DFT results

cubic MnRu intermetallic (#221)
functional: r²SCAN
N_3d(EF) of Mn in states/(eV·Mn atom): 0.24
N_4d(EF) of Ru in states/(eV·Ru atom): 0.54

tetragonal calcium indium selenide (CaInSe₂) (#123)
functional: r2SCAN+rVV10
real permittivity ε′ at 633 nm: 4.5
imaginary dielectric function ε2(633 nm): 0.26

monoclinic rubidium neptunium bromide (RbNpBr₆) (#12)
functional: r2SCAN+rVV10
main component Vzz of the EFG tensor at Rb: -0.49 ×10²¹ V/m²
Rb quadrupolar asymmetry parameter ηQ: 0.60
magnitude of CQ(Rb): 1.58 MHz
highest nuclear quadrupole resonance frequency of rubidium: 0.837 MHz

tetragonal TiPdPtZn intermetallic (#119)
functional: r²SCAN
mean imaginary part of the interband dielectric function from 800 to 2500 nm: 37

Ca3Ag4 (R-3)
functional: r²SCAN
R at λ = 450 nm: 68 %
R at λ = 550 nm: 74 %
R at λ = 633 nm: 75 %
R at λ = 650 nm: 75 %

monoclinic ordered RhSb₀.₅As₀.₅ (#11)
functional: r²SCAN
R at λ = 450 nm: 46 %
R at λ = 550 nm: 50 %
R at λ = 633 nm: 51 %
R at λ = 650 nm: 51 %

monoclinic lithium thallium indium oxide (Li₃TlIn₂O₆) (#12)
functional: r²SCAN
Bader volume averaged over Li sites: 3.4 Å^3
Bader volume averaged over Tl sites: 15.1 Å^3
Bader volume averaged over In sites: 11.4 Å^3
Bader volume averaged over O sites: 14.5 Å^3

Ba4Ca3Mg (P4/mmm)
functional: r²SCAN
elastic shear modulus: 6.4 GPa
Young's modulus: 16.5 GPa
transverse contraction ratio: 0.28
theoretical density: 2.80 g/cm^3
modulus of hydrostatic compression: 12.7 GPa
universal anisotropic index: 4.0